First-principles data

PBE-D3(BJ) gives the AlPO$_{4}$ cancrinite framework at a temperature of 350 K and a pressure of 2.5 bar an energy above the quartz form of 10.4 kJ/mol per T.

GGA-PBE gives the (0001) surface of CsTh$_{3}$Sb$_{4}$ (space group R-3m) a surface energy of 0.29 J/m².

r²SCAN predicts that Co$_{4}$SiP (space group Pmn2$_{1}$) has an energy of formation of -0.34 eV per atom.

r2SCAN gives GaSe grown at 900 °C (anion share 1) with Be at a doping level of 10^16.55 cm⁻³ a log10 of the holes per cm³ of 16.12, a log10 of the compensating charge per cm³ of 14, a log10 of the solubility per cm³ of 18.32 and a supersaturation of -0.522 eV.

In the lab, NbB (Cmcm) shows a work function of 3.58 eV (extrapolated to 0 K from linear high-temperature dependence). GGA-PBE gives the (001) surface of CrB-type NbB a work function of 3.45 eV.

GGA-PBE gives the (001) surface of ThGa$_{2}$ (space group P4/nmm) a work function of 2.97 eV.

PBEsol gives Si: silicon with 1 Ga added and 3 Si removed, structure aab6ab an energy from the start of 0.22 eV.

GGA-PBEsol predicts that Li$_{2}$SiO$_{3}$ (space group C222$_{1}$) has a net moment of 0.00 μB per atom.

PBEsol predicts that Al2O3: the α-Al2O3(0001) surface with 2 Cl and 2 H added, structure bb1125 has an energy from the start of -0.02 eV.

HSE gives Cu$_{3}$BrCl$_{2}$ (space group Imm2) a calculated band gap of 2.34 eV.

r²SCAN gives YTi$_{2}$Si (space group Cmcm) a net moment of 0.09 μB per atom.

r2SCAN predicts that cadmium-doped InSe containing 20 mol% GaSe, with a dopant concentration of 10^20.2 cm⁻³, grown at 650 °C and anion share 1 has a log10 of the holes per cm³ of 19.19, a log10 of the compensating charge per cm³ of 19.75, a log10 of the solubility per cm³ of 17.49 and a supersaturation of 0.693 eV.